tetragonal Zn4SeS2Te [I-4]
functional: LDA
electron effective mass: 0.11 m0

monoclinic In2B2AsP3 [Pm]
functional: r²SCAN-L
remark: doubtful: the gap is so narrow that the bands may be inverted
electron effective mass: 0.49 m0